Simulation summary

[DFT-LDA] polar orthorhombic (Pca21) HfO2, (101) film at +2% biaxial strain, single domain, axis 1 the long one and 3 along the polarization as counted from fluorite (remark: not checked against measurements): elastic stiffness coefficient c44 (Voigt notation) = 88 GPa, elastic stiffness coefficient c55 (Voigt notation) = 86 GPa, elastic stiffness coefficient c66 (Voigt notation) = 128 GPa
[GGA-PBEsol] ZrO2:La (Pca2₁, 12.5% cation-site substitution, 3.12% of O sites vacant for charge balance), stress-free, one quasi-random Zr28La4O62 cell, single domain, axis 1 the long one and 3 along the polarization as counted from fluorite (remark: not checked against measurements; the polar phase is strongly distorted): elastic stiffness coefficient c44 (Voigt notation) = 63 GPa, elastic stiffness coefficient c55 (Voigt notation) = 55 GPa, elastic stiffness coefficient c66 (Voigt notation) = 73 GPa
[DFT-LDA] HfO2 (Pca2₁) doped with Si at 6.25% of the cation sublattice, (111) film at +2% biaxial strain, one quasi-random Hf30Si2O64 cell, single domain, axis 1 the long one and 3 along the polarization as counted from fluorite (remark: not checked against measurements): elastic stiffness coefficient c44 (Voigt notation) = 82 GPa, elastic stiffness coefficient c55 (Voigt notation) = 10 GPa, elastic stiffness coefficient c66 (Voigt notation) = 89 GPa
[r²SCAN] polar Pca2₁ phase of ZrO2 with 6.25 cat.% La and 6.25 cat.% Ta, (001) film at +2% biaxial strain, one quasi-random Zr28La2Ta2O64 cell, single domain, axis 1 the long one and 3 along the polarization as counted from fluorite (remark: not checked against measurements): elastic stiffness coefficient c44 (Voigt notation) = 69 GPa, elastic stiffness coefficient c55 (Voigt notation) = 33 GPa, elastic stiffness coefficient c66 (Voigt notation) = 75 GPa
[HSE] HfO2 (Pca2₁) doped with Ti at 12.5% of the cation sublattice, stress-free, one quasi-random Hf28Ti4O64 cell, single domain, axis 1 the long one and 3 along the polarization as counted from fluorite (remark: not checked against measurements): elastic stiffness coefficient c44 (Voigt notation) = 90 GPa, elastic stiffness coefficient c55 (Voigt notation) = 61 GPa, elastic stiffness coefficient c66 (Voigt notation) = 117 GPa
[GGA-PBEsol] polar Pca2₁ phase of HfO2 with 12.5 cat.% Sc and 12.5 cat.% Ta, stress-free, one quasi-random Hf24Sc4Ta4O64 cell, single domain, axis 1 the long one and 3 along the polarization as counted from fluorite (remark: not checked against measurements): elastic stiffness coefficient c44 (Voigt notation) = 88 GPa, elastic stiffness coefficient c55 (Voigt notation) = 88 GPa, elastic stiffness coefficient c66 (Voigt notation) = 129 GPa
[HSE] polar Pca2₁ phase of ZrO2 with 3.12 cat.% Sr and 3.12 cat.% Mo, stress-free, one quasi-random Zr30SrMoO64 cell, single domain, axis 1 the long one and 3 along the polarization as counted from fluorite (remark: not checked against measurements): elastic stiffness coefficient c44 (Voigt notation) = 80 GPa, elastic stiffness coefficient c55 (Voigt notation) = 57 GPa, elastic stiffness coefficient c66 (Voigt notation) = 99 GPa
[DFT-LDA] polar Pca2₁ phase of ZrO2 with 6.25 cat.% Ca and 6.25 cat.% W, stress-free, one quasi-random Zr28Ca2W2O64 cell, single domain, axis 1 the long one and 3 along the polarization as counted from fluorite (remark: not checked against measurements): elastic stiffness coefficient c44 (Voigt notation) = 81 GPa, elastic stiffness coefficient c55 (Voigt notation) = 85 GPa, elastic stiffness coefficient c66 (Voigt notation) = 121 GPa